gaseous As(NH2), name: amidoarsenic | ωB97X-D3(BJ) (remark: a ground state's spin is unsure) | Hirshfeld charge on the As atom: 0.06 e | Hirshfeld charge on the amido ligand: -0.06 e | Hirshfeld spin population on the As atom: 1.76 | Hirshfeld spin population on the amido ligand: 0.24
gaseous AsH2(SiH3)⁺, doublet, cation of: (silyl)arsine | ωB97X-D3(BJ) | Hirshfeld charge on the As atom: 0.43 e | Hirshfeld charge on each lone H on the central As: 0.08 e | Hirshfeld charge on the silyl ligand: 0.40 e | Hirshfeld spin population on the As atom: 0.84 | Hirshfeld spin population on each lone H on the central As: 0.03 | Hirshfeld spin population on the silyl ligand: 0.10
gaseous AsCl2(SH), name: dichloro(sulfanyl)arsine | ωB97X-D3(BJ) | Hirshfeld charge on the As atom: 0.30 e | least positive Hirshfeld charge on one Cl atom: -0.15 e | most positive Hirshfeld charge on one Cl atom: -0.12 e | Hirshfeld charge on the sulfanyl ligand: -0.04 e
gaseous AsCl2(OEt), name: dichloro(ethoxy)arsine | ωB97X-D3(BJ) | Hirshfeld charge on the As atom: 0.41 e | Hirshfeld charge on each Cl atom: -0.15 e | Hirshfeld charge on the ethoxo ligand: -0.12 e
gaseous AsH2I⁺, doublet, cation of: iodoarsine | ωB97X-D3(BJ) (remark: the ion may have a lower form) | Hirshfeld charge on the As atom: 0.45 e | Hirshfeld charge on each H atom: 0.09 e | Hirshfeld charge on the I atom: 0.37 e | Hirshfeld spin population on the As atom: 0.54 | Hirshfeld spin population on each H atom: 0.05 | Hirshfeld spin population on the I atom: 0.37
gaseous AsBr3, name: arsenic tribromide | ωB97X-D3(BJ) | Hirshfeld charge on the As atom: 0.30 e | Hirshfeld charge on each Br atom: -0.10 e
gaseous As(NMe2)3⁺, doublet, cation of: tris(dimethylamino)arsine | ωB97X-D3(BJ) | Hirshfeld charge on the As atom: 0.50 e | Hirshfeld charge on each dimethylamido ligand: 0.17 e | Hirshfeld spin population on the As atom: 0.26 | Hirshfeld spin population on each dimethylamido ligand: 0.24
gaseous AsH2(OMe)⁻, doublet, anion of: methoxyarsine | ωB97X-D3(BJ) (remark: the ion is at best metastable) | Hirshfeld charge on the As atom: -0.29 e | Hirshfeld charge on each lone H on the central As: -0.07 e | Hirshfeld charge on the methoxo ligand: -0.58 e | Hirshfeld spin population on the As atom: 0.71 | Hirshfeld spin population on each lone H on the central As: 0.03 | Hirshfeld spin population on the methoxo ligand: 0.23
gaseous AsH2Me, name: methylarsine | ωB97X-D3(BJ) | Hirshfeld charge on the As atom: 0.09 e | Hirshfeld charge on each lone H on the central As: -0.02 e | Hirshfeld charge on the methyl ligand: -0.05 e
gaseous As(vinyl)2⁻, singlet, anion of: divinylarsenic | ωB97X-D3(BJ) | Hirshfeld charge on the As atom: -0.27 e | Hirshfeld charge on each vinyl ligand: -0.36 e
gaseous AsH2(OSiMe3), name: (trimethylsiloxy)arsine | ωB97X-D3(BJ) | Hirshfeld charge on the As atom: 0.24 e | Hirshfeld charge on each lone H on the central As: -0.03 e | Hirshfeld charge on the trimethylsiloxo ligand: -0.19 e
gaseous AsBr, name: arsenic monobromide | ωB97X-D3(BJ) | Hirshfeld charge on the As atom: 0.10 e | Hirshfeld charge on the Br atom: -0.10 e | Hirshfeld spin population on the As atom: 1.77 | Hirshfeld spin population on the Br atom: 0.23
gaseous As(NMe2)2⁻, singlet, anion of: bis(dimethylamido)arsenic | ωB97X-D3(BJ) | Hirshfeld charge on the As atom: -0.25 e | Hirshfeld charge on each dimethylamido ligand: -0.38 e
gaseous AsFCl⁺, singlet, cation of: chlorofluoroarsenic | ωB97X-D3(BJ) | Hirshfeld charge on the As atom: 0.89 e | Hirshfeld charge on the F atom: -0.07 e | Hirshfeld charge on the Cl atom: 0.18 e
gaseous As(OMe)3⁺, doublet, cation of: trimethoxyarsine | ωB97X-D3(BJ) | Hirshfeld charge on the As atom: 0.72 e | Hirshfeld charge on each methoxo ligand: 0.09 e | Hirshfeld spin population on the As atom: 0.43 | Hirshfeld spin population on each methoxo ligand: 0.19
gaseous AsH2(NHMe), name: (methylamino)arsine | ωB97X-D3(BJ) | Hirshfeld charge on the As atom: 0.16 e | least positive Hirshfeld charge on one lone H on the central As: -0.04 e | most positive Hirshfeld charge on one lone H on the central As: -0.02 e | Hirshfeld charge on the methylamido ligand: -0.10 e
gaseous AsO2H⁻, doublet, anion of: hydridodioxoarsenic | ωB97X-D3(BJ) | Hirshfeld charge on the As atom: 0.15 e | Hirshfeld charge on each O atom: -0.54 e | Hirshfeld charge on the H atom: -0.07 e | Hirshfeld spin population on the As atom: 0.44 | Hirshfeld spin population on each O atom: 0.23 | Hirshfeld spin population on the H atom: 0.11
gaseous AsBr2, name: arsenic dibromide | ωB97X-D3(BJ) | Hirshfeld charge on the As atom: 0.20 e | Hirshfeld charge on each Br atom: -0.10 e | Hirshfeld spin population on the As atom: 0.79 | Hirshfeld spin population on each Br atom: 0.11
gaseous AsOCl, name: chlorooxoarsenic | ωB97X-D3(BJ) | Hirshfeld charge on the As atom: 0.49 e | Hirshfeld charge on the O atom: -0.34 e | Hirshfeld charge on the Cl atom: -0.15 e
gaseous AsO2H⁺, doublet, cation of: hydridodioxoarsenic | ωB97X-D3(BJ) | Hirshfeld charge on the As atom: 0.94 e | least positive Hirshfeld charge on one O atom: -0.16 e | most positive Hirshfeld charge on one O atom: 0.05 e | Hirshfeld charge on the H atom: 0.17 e | Hirshfeld spin population on the As atom: 0.04 | lowest Hirshfeld spin population on one O atom: 0.02
gaseous AsOI2, name: diiodooxoarsenic | ωB97X-D3(BJ) | Hirshfeld charge on the As atom: 0.36 e | Hirshfeld charge on the O atom: -0.33 e | Hirshfeld charge on each I atom: -0.01 e | Hirshfeld spin population on the As atom: 0.28 | Hirshfeld spin population on the O atom: 0.31 | Hirshfeld spin population on each I atom: 0.20
gaseous AsH2(OSiMe3)⁻, doublet, anion of: (trimethylsiloxy)arsine | ωB97X-D3(BJ) | Hirshfeld charge on the As atom: -0.15 e | Hirshfeld charge on each lone H on the central As: -0.05 e | Hirshfeld charge on the trimethylsiloxo ligand: -0.74 e | Hirshfeld spin population on the As atom: 0.74 | Hirshfeld spin population on each lone H on the central As: 0.02 | Hirshfeld spin population on the trimethylsiloxo ligand: 0.22
gaseous AsH(SiH3)⁻, singlet, anion of: hydrido(silyl)arsenic | ωB97X-D3(BJ) | Hirshfeld charge on the As atom: -0.58 e | Hirshfeld charge on the lone H on the central As: -0.08 e | Hirshfeld charge on the silyl ligand: -0.34 e
gaseous As(O)H, name: hydridooxoarsenic | ωB97X-D3(BJ) | Hirshfeld charge on the As atom: 0.40 e | Hirshfeld charge on the O atom: -0.35 e | Hirshfeld charge on the H atom: -0.04 e